Simulation summary

Compound & Symmetry & System & Functional & Result \\
\hline
tetragonal Ta₂NiO₆ & #136 & Cr dopant on a Ni site, 1 out of 4 & GGA-PBEsol & cell parameter a 4.726 angstrom; lattice parameter c 8.990 angstrom; mean distance between the dopant and its 6 nearest neighbours 2.002 angstrom; volumetric strain based on volume per atom -0.138 % \\
orthorhombic ordered Cd₀.₅Hg₀.₅S & #33 & - & HSE & cell parameter a 7.241 angstrom; b 8.354 angstrom; lattice parameter c 6.808 angstrom; density ρ 6.083 g/cc; mean nearest-neighbor separation 2.550 angstrom; separation of the closest pair of atoms 2.546 angstrom \\
triclinic In₄Ba₉N & #2 & Bi dopant on an In site, 1 out of 8 & r²SCAN & cell parameter a 5.943 angstrom; b 10.39 angstrom; lattice parameter c 10.43 angstrom; mean distance between the dopant and its 10 nearest neighbours 3.830 angstrom; volumetric strain based on volume per atom 0.350 % \\
tetragonal Al₃CuPt₄Sr₂ & #115 & - & r²SCAN & cell parameter a 4.357 angstrom; lattice parameter c 10.20 angstrom \\